Simulation summary

Q: What does MACE-MPA-0 (machine-learned potential) give for MnCo3Al2Ga2 (space group P4/mmm) (P4/mmm order with 25% unlike pairs)?
A: The E_f is -0.4 eV/atom.

Q: What does DFT-LDA give for Hf2Ag (space group Cmmm) (remark: doubtful: it includes the strain energy of another functional's geometry)?
A: The E_f is 0.1 eV/atom.

Q: What does N12 give for ordered SnCd₀.₅Hg₀.₅Se₂ (space group P2/m, no. 10) (remark: doubtful: it includes the strain energy of another functional's geometry)?
A: The E_f is -0.3 eV/atom.

Q: What does BEEF-vdW give for Fe4Co6Pd5Pt (space group P-1) (remark: doubtful: it includes the strain energy of another functional's geometry)?
A: The E_f is 0.1 eV/atom.

Task: estimate the AM05 result for WCo₃ (space group Pm3̄n, no. 223) (FM spin arrangement) (remark: doubtful: it includes the strain energy of another functional's geometry).
Answer: E_f 0.1 eV/atom

Q: What does DFT (PBEsol) give for La2PdPtGa2N2 (space group P21/m)?
A: The E_f is -1.0 eV/atom.

Task: estimate the PET-OMat-S (machine-learned potential) result for TiWB₂ (space group Amm2, no. 38).
Answer: E_f -0.8 eV/atom

Q: What does DFT-LDA give for GeBi₂Sb₂Se₇ (space group P3̄m1, no. 164) (remark: doubtful: it includes the strain energy of another functional's geometry)?
A: The E_f is -0.3 eV/atom.

Q: What does TM give for Li₅RuO₄ (space group C2/m, no. 12) (remark: doubtful: it includes the strain energy of another functional's geometry)?
A: The E_f is -1.7 eV/atom.

Q: What does DFT (PBEsol) give for ordered Sn₁.₅Ge₁.₅Pb (space group R3m, no. 160)?
A: The E_f is 0.1 eV/atom.

Q: What does BLYP give for Ba2IrCuO6 (space group Fm-3m) (remark: doubtful: it includes the strain energy of another functional's geometry)?
A: The E_f is -1.7 eV/atom.

Task: estimate the RPA@r²SCAN result for VSiO₂ (space group R3̄m, no. 166) (remark: doubtful: it includes the strain energy of another functional's geometry).
Answer: E_f -1.8 eV/atom

Q: What does MACE-MPA-0 (machine-learned potential) give for C6H28N6S6Ge2 (space group P-1)?
A: The E_f is -0.4 eV/atom.

Q: What does HSE06 hybrid DFT give for MoPd₃ (space group P6₃/mmc, no. 194)?
A: The E_f is 0.0 eV/atom.

Q: What does PET-MAD-S 1.6 (machine-learned potential) give for ZrMo₇ (space group P4/mmm, no. 123)?
A: The E_f is 0.0 eV/atom.

Q: What does r2SCAN meta-GGA give for Hf₃CrN₄ (space group R3̄m, no. 166) (remark: doubtful: it includes the strain energy of another functional's geometry)?
A: The E_f is -1.7 eV/atom.